Calculated properties

Q: What does HSE06@PBE give for Ge1 Se1 Sn2 Te2 in P3m1, No. 156 (remark: doubtful: the step to a band edge, which was taken from another method's bands, may not hold here)?
A: The calculated band-gap energy is 0.15 eV.

Task: estimate the PBE+D3(BJ) result for an ultrathin sheet of Nb1 S2 Se2 W1 in Cm, No. 8 (N = 3 layers).
Answer: calculated band-gap energy 0.00 eV

Q: What does AM05 give for Mo1 N2 Ti1(10-10) surface in P-3m1, No. 164 (9.8 Å slab)?
A: The calculated band-gap energy is 0.00 eV.

Measurements on bulk CdF2 (Fm-3m) find a band gap of 8.0 eV (approximate value).
Task: estimate the HSE06@PBE result for the (111) surface of fluorite CdF2 in Fm-3m (12.7 Å film).
Answer: calculated band-gap energy 5.05 eV